Compound  Symmetry  Case  Functional  Remark  Result
amorphous In-Ga-Zn oxide (In:Ga:Zn = 4:2:3)  -  O atom (neighbours Zn at 1.98 Å (which has 4 O), Zn at 2.03 Å (4 O), In at 2.15 Å (5 O), In at 2.28 Å (4 O); 2.82 Å from the defect) at an O vacancy (charge 0; the missing O was bonded to 2 In and 2 Zn; nearest metals In at 2.1 Å, Zn at 2.1 Å, Zn at 2.6 Å, In at 3.2 Å and In at 3.5 Å), 1 eV broadening, energy scale calibrated to ZnO's measured peak  r2SCAN with a full core hole  not checked against measurements; a learned potential made the glass; it may ionize in a larger cell; includes a lasting rearrangement of the glass  O K-edge absorption cross section at the 1st of 3 peaks 0.86 Mb; peak absorption cross section at the oxygen K edge (2nd peak out of 3) 0.97 Mb; O K-edge XANES intensity at the top of peak 3 of 3 (as a cross section) 0.76 Mb
amorphous phase of In-Ga-Zn-O with 3:1:2 cation stoichiometry  -  O atom (bonded to 2 In, 1 Ga and 1 Zn; 2.52 Å from the defect) at an O vacancy holding two H (charge +2; as one H on metal and a hydroxyl; the missing O was bonded to 2 In, 1 Ga and 1 Zn; nearest metals In at 2.0 Å, In at 2.2 Å, Ga at 2.2 Å, Zn at 2.9 Å and Ga at 3.4 Å)  HSE06 on r2SCAN geometries  such values missed their lab check; a learned potential made the glass  ¹⁷O quadrupolar coupling constant C_Q -2.14 MHz
zinc blende Al0.67Sc0.33N with Ga on 25% of the cation sites  -  stress-free, one quasi-random Al20Sc16Ga12N48 cell  r2SCAN+rVV10  -  ECN(N) 3.9; average bond length of N 1.965 angstrom
Nb7B6C3  Cmmm  r2SCAN structure, axes a < c < b  LAK + Boltzmann transport with a constant mean free path  not checked against measurements  three-axis-averaged transverse orbital Δρ/ρ(0) at Bℓ = 100 T nm (ℓ the mean free path) 6.0 %; three-axis-averaged transverse orbital Δρ/ρ(0) at Bℓ = 1000 T nm (ℓ the mean free path) 120 %; longitudinal orbital MR (three-axis average, field × mean free path = 100 T nm) 2.9 %; longitudinal orbital MR (three-axis average, field × mean free path = 1000 T nm) 32 %
tantalum disilicide  P6₂22  substitutional Ru on the Si site (RuSi)  RPBE on r2SCAN geometries  not checked against measurements  heat of solution of ruthenium (references: bulk Ru and bulk Si) 1.30 eV
cadmium-doped P6₃mc GaN with 1.39% substitution on the gallium sublattice (6.1×10²⁰ dopant atoms/cm³)  -  neutral dopants on a regular lattice, r2SCAN cell of the dopant-free crystal, SOC off  TASK on r2SCAN geometries  not checked against measurements; its carriers are neither clearly free nor bound  magnetic moment per dopant atom 0.68 Bohr magnetons; local magnetic moment of Cd 0.03 Bohr magnetons; magnetic moment on the nearest neighbors of Cd 0.26 Bohr magnetons
H₂O(ad) → OH(ad) + H(ad) on Al/Ni-terminated NiAl(110) precovered with 10.7 × 10¹⁴ O atoms/cm²  -  periodic surface cell of 0.94 square nanometres  harmonic transition-state theory on r2SCAN+rVV10//rev-vdW-DF2  the same calculation in rev-vdW-DF2 missed its lab check on clean surfaces' barriers; the surface itself rearranges; the barrier may be too high, as the path starts above the reactants' lowest state  log10 of the forward rate constant in s⁻¹ at 200 °C 3.6; log10 of the forward rate constant in s⁻¹ at 300 °C 5.2; log10 of the forward rate constant in s⁻¹ at 400 °C 6.4
the gas-phase reaction AsH2(OMe) → AsH2 + OMe  -  -  ωB97M-V//PBE0-D3(BJ)  not checked against measurements  BDE at 298 K 271.1 kJ mol⁻¹; reaction Gibbs energy, Δ_rG, at T = 298 K and p = 1 bar 223 kJ mol⁻¹; reaction Gibbs energy, Δ_rG, at T = 500 K and p = 1 bar 189 kJ mol⁻¹; reaction Gibbs energy, Δ_rG, at T = 700 K and p = 1 bar 157 kJ mol⁻¹
N(Si)2 dangling-bond defect near the Si(001)/Si₃N₄ interface  -  3.3 Å into the amorphous Si3N4 from interface 1, total charge 0, reaction: N• + H2 → N-H + H  HSE06 hybrid DFT  one path at one site in one model; the bonds that change differ from those named; an end point may not be fully relaxed; more than one step, with one saddle converged; the path dips below its end; not checked against measurements  reverse reaction barrier 0.43 eV
c-silicon  -  substitutional Fe atom (FeSi), charge 0, spin 2, about Cs symmetry, nucleus: Si with 4 Si at 2.35 to 2.36 Å, 5.94 Å from the atom with the most spin, mean of 2 alike  PBEsol on HSE06 geometries  not a gapped ground state in this method; the isotropic part lacks core polarization  ²⁹Si a_iso -4.17 MHz; silicon-29 dipolar hyperfine coupling constant (A∥ − A_iso)/2 -0.78 MHz
Ga-Zn-O in the amorphous phase (Ga:Zn at. ratio 2:1)  -  O atom (bonded to 2 Ga and 1 Zn at 1.85 to 1.96 Å), defect-free, melt-quenched sample 2  r2SCAN meta-GGA  such values missed their lab check; a learned potential made the glass  ¹⁷O quadrupolar coupling constant C_Q 5.73 MHz; quadrupolar asymmetry parameter η_Q 0.55
dissociative electron attachment to gas-phase TaF₃Cl yielding Cl⁻ and TaF₃  -  -  B2GP-PLYP-D3(BJ)//ωB97X-D3(BJ)  not checked against measurements  0 K thermochemical threshold energy 0.62 eV
W(110) (clean surface)  -  reaction HfI4 → HfI3* + I* at a full inhibitor layer of butylphosphonic acid (bound by BuPO3H2 → PC4H10O3* + ½ H2; 5.4 per nm²), less one molecule per cell,, 1.48 nm² periodic slab model  r2SCAN+rVV10  the inhibitors move aside, over an unknown barrier; the reference layer relaxed to a lower form  Bader partial charge on the reacting W atom in the transition-state structure 0.10 e; Bader partial charge on the reacting Hf atom in the transition-state structure 2.04 e; Bader partial charge on the reacting I atom in the transition-state structure -0.47 e
splitting of the germanium model compound GeH₂(OH)-GeH₃ at the Ge-Ge bond by the HF₂⁻ anion in water  -  1 M etchant, +3 explicit H2O, direct reaction, no adduct formed  ωB97M-V/SMD//B3LYP-D4  this method missed its lab check; the vibrations don't confirm a saddle; ωB97M-V's barriers for Ge and SiGe are far above those from measured etch rates  gas-phase electronic component of the free-energy barrier at 25 °C 4.1 kJ mol⁻¹; implicit solvation term in ΔG‡ (25 °C) 60.3 kJ mol⁻¹; zero-point component ΔE_ZPE of the Gibbs activation energy at 25 °C 6.6 kJ mol⁻¹; thermal enthalpy component of the free energy barrier at 25 °C 0.2 kJ mol⁻¹; entropic contribution (−TΔS‡) to the Gibbs free energy of activation at 25 °C 51.2 kJ mol⁻¹
elementary step NbH₃* + * → NbH₂* + H* on NbSi₂(101̄2) with Si termination  -  -  optB88-vdW//rev-vdW-DF2  this method puts whole depositions too far uphill; the surface itself rearranges  reaction energy E_rxn, non-interacting separate adsorbates -0.33 eV
trivalent Si center back-bonded to two Si atoms and one O atom near the interface of Si(001)/SiO₂/HfO₂  -  0.5 Å into the Si from interface 4, the lower (001) face of Si against SiO2, total charge 0, reaction: Si-H + H2S → Si-SH + H2  r2SCAN+rVV10  one path at one site in one model; the products have a lower arrangement; not checked against measurements  reverse reaction barrier 1.01 eV; energy difference between final and initial states, E_f − E_i 0.54 eV
monoclinic HfO2  P21/c  Na on Hf's site  r2SCAN meta-GGA  this charge state isn't settled  Bader charge on Na for defect charge state q = +1 0.86 e; Bader charge on Na for defect charge state q = -1 0.87 e; Bader charge on Na for defect charge state q = -3 0.87 e
SiH3 adsorbed on Rh(211)  -  -  rev-vdW-DF2  a bond is so stretched that an adsorbate may be little more than its pieces; some starts fell apart, so it may be short-lived  net adsorbate charge (Bader partitioning of the electron density) 0.66 e; Δφ on adsorption at 1.07 nm² per adsorbate -0.09 eV; harmonic ν_max of the adsorbate 2146 1/cm
germanium  Fd3̄m  one-dimensional strain normal to (110), laterally clamped  DFT (PBEsol)  not checked against measurements  σ_ideal (uniaxial strain, first true-stress peak) 14.8 GPa; engineering tensile strain at peak stress 27 %
Ca-doped polar orthorhombic ZrO₂ (Pca2₁) with Ca on 3.12% of cation sites and charge-compensating vacancies on 1.56% of O sites  -  (111)-oriented film at -1% biaxial strain, single Zr₃₁CaO₆₃ special quasirandom structure, lowest unconstrained polarization-switching path found for 32 formula units  r2SCAN meta-GGA  not checked against measurements  ferroelectric switching barrier 27.4 meV per formula unit
methylated amorphous SiO₂ with 2.8 Si-CH₃/nm² and 1.4 OH/nm² (model of SiOCH)  -  MoCl5 adsorbed, 1.45 nm² periodic slab model  transition-state theory on r2SCAN+rVV10  not checked against measurements; one patch of a glass that a learned potential made; the slab may have a lower form  Arrhenius activation energy for molecular desorption (250 °C) 0.69 eV; log10(A_des / s⁻¹) for molecular desorption at 250 °C 17.5; common logarithm of k_des in s⁻¹ for the molecularly adsorbed species leaving intact at 150 °C 9.2; common logarithm of k_des in s⁻¹ for the molecularly adsorbed species leaving intact at 250 °C 10.8; common logarithm of k_des in s⁻¹ for the molecularly adsorbed species leaving intact at 350 °C 11.9; common logarithm of k_des in s⁻¹ for the molecularly adsorbed species leaving intact at 450 °C 12.6
the gas-phase dissociation ZrCpH → ZrCp + H  -  -  PBE0-D3(BJ)//ωB97X-D3(BJ)  not checked against measurements; a ground state's spin is unsure  BDE(0 K) 3.00 eV
tetragonal (P42/nmc) Hf0.5Zr0.5O2 with Y on 12.5% of the cation sites and Ta on 12.5% of the cation sites  -  stress-free, one quasi-random Hf12Zr12Y4Ta4O64 cell  DFT-LDA  the same calculation in r2SCAN+rVV10 missed its lab check  E − E_Pca2_1 -2.1 meV per formula unit
amorphous Al2O3 with 7.2 OH per nm²  -  reaction Si3H8 → SiH(SiH3)2* + H*, 1.11 nm² cell, gas at 10 Pa  transition-state theory on r2SCAN+rVV10  this method missed its lab check on sticking probabilities; a higher saddle may lie on the way; a product has no bond to the surface, and might desorb; includes a surface proton's move; one patch of a glass that a learned potential made; the product can fall back, so it assumes a further step that takes 1 s; the slab has a lower form; with estimated vibrations  log₁₀ of the net reaction rate per surface site (s⁻¹) at 150 °C, side reactions ignored -12.7; log₁₀ of the net reaction rate per surface site (s⁻¹) at 250 °C, side reactions ignored -13.1; log₁₀ of the net reaction rate per surface site (s⁻¹) at 350 °C, side reactions ignored -13.4; log₁₀ of the net reaction rate per surface site (s⁻¹) at 450 °C, side reactions ignored -13.6
the second transition state in the aqueous cleavage of the Si-O bond of Si(CH3)3-OSiH3 (a cluster model of a low-k organosilicate) by acetic acid  -  3 further explicit waters, etchant at 1 mol/L, associative path; at this point: Si-O breaks and H transfer  ωB97M-V/SMD//B3LYP-D4  -  WBI of the Si–O bond to the leaving group 0.37; net atomic charge of the silicon centre from intrinsic atomic orbitals 1.48 e; leaving-oxygen IAO charge -0.96 e
the reaction MoO2Cl2* → MoOCl2* + O* on Mo(110) precovered with 23.2 B per nm²  -  1.12 nm² cell  RPBE//rev-vdW-DF2  -  E_TS − E_IS, with the adsorbed reactant as initial state 0.36 eV; saddle-point energy with respect to the gaseous reactant -0.12 eV; coverage-induced shift of the transition-state energy from its clean-surface value, both relative to the gas phase 2.69 eV
a-Si₃N₄ with an areal density of 4.3 per nm² for NH₂ and 4.3 per nm² for NH  -  bis(diethylamino)silane adsorbed, 2.33 nm² supercell, gas pressure 10 Pa  transition-state theory on ωB97M-V//r2SCAN+rVV10  not checked against measurements; one patch of a glass that a learned potential made; the slab has a lower form  log10 θ_eq of the intact molecule at 250 °C, neglecting reactions -5.9
gaseous RhF2(OH)⁻  -  doublet, anion of: difluoro(hydroxo)rhodium  r2SCAN-D4//ωB97X-D3(BJ)  -  electronic energy difference E(quartet) − E(doublet) 0.31 eV
clean Si(001)-(2×1) surface with Ge as the topmost atomic layer  -  reaction PH3(g) → PH2* + H* (dissociative adsorption) at the two atoms of one dimer (bare Ge and bare Ge), 2.36 nm² simulation cell  transition-state theory on r2SCAN+rVV10  this method missed its lab check on barriers  common logarithm of the barrier-crossing frequency per free site, in s⁻¹, from the gas at 1 Torr and 400 °C 3.4; common logarithm of the barrier-crossing frequency per free site, in s⁻¹, from the gas at 1 Torr and 600 °C 3.2; common logarithm of the barrier-crossing frequency per free site, in s⁻¹, from the gas at 1 Torr and 800 °C 3.1; common logarithm of the barrier-crossing frequency per free site, in s⁻¹, from the gas at 1 Torr and 1000 °C 3.1; log10 of the rate constant in s⁻¹ from the adsorbed state at 400 °C 6.2; log10 of the rate constant in s⁻¹ from the adsorbed state at 600 °C 7.6
an O vacancy in amorphous In-Ga-Zn oxide (In:Ga:Zn = 2:1:3)  -  Fermi level at the conduction band minimum, against ½O2  r2SCAN meta-GGA  a learned potential made the glass; not checked against measurements  formation energy spread (1σ) over sites at charge +2 0.63 eV
InGaZnO₄ in the amorphous phase  -  O atom (bonded to 1 Ga and 2 Zn; 3.26 Å from the defect) at an O vacancy holding one H (charge +1; as H on metal; the missing O was bonded to 2 Ga and 2 Zn; nearest metals Zn at 1.7 Å, Ga at 1.7 Å, Ga at 2.3 Å, Zn at 2.6 Å and Zn at 3.6 Å)  r2SCAN meta-GGA  not checked against measurements; a learned potential made the glass; without the cell's charged background, about 0.2 eV higher per unit of positive charge; with the core hole its sign may differ  initial-state ΔBE(O 1s) vs. the O mean in the defect-free film 0.08 eV; initial-state O 1s core-level binding energy shift relative to the same atom in the defect-free structure -0.06 eV
short-circuited SrIrO₃(001)/wurtzite AlN(0001)/SrIrO₃(001) capacitor with SrO-terminated electrodes  -  ferroelectric thickness 8 cation layers, mismatch strain applied to the cubic perovskite SrIrO₃, abrupt junctions, one domain  PBEsol with a finer k-mesh on r2SCAN+rVV10 geometries  the same calculation in HSE06 missed its lab check; an electrode reconstructed; carriers spilled into the film in r2SCAN+rVV10, so barriers and fields reflect a pinned band edge, not the interface  Φ_n (P pointing away from the interface) 4.33 eV; φ_Bn at the interface where P points from the film into the electrode 1.60 eV; hole barrier height for polarization directed away from the interface -0.22 eV; hole barrier height for polarization directed toward the interface 2.52 eV